Rh2(SO4)3 (R-3): theory against experiment

### Density
| source | value | notes |
|---|---|---|
| HSE06 | 3.87 g/cm³ | calculated |
| r2SCAN | 3.88 g/cm³ | calculated |
| r²SCAN+rVV10 | 3.95 g/cm³ | calculated |
| measured | 3.94 g/cm³ | - |